With HSE06 hybrid DFT, we obtain for hexagonal AlHf4AsN2 [P-6m2] a formation energy of -1.22 eV atom⁻¹.